DFT results

With PBEsol, we obtain for the neutral V_Sc defect (site 2 of 2) in Sc-Zr-Pd compound Sc₃ZrPd₁₂ (P4/mmm) (32 atoms per supercell) a DOS near EF (about ±0.4 eV) of 0.728 states/eV per atom. With LDA, we obtain for the S_Te defect in copper telluride (Cu₂Te) (C2/m) (site fraction 1/8) a DOS near EF (about ±0.4 eV) of 0.232 states/eV per atom.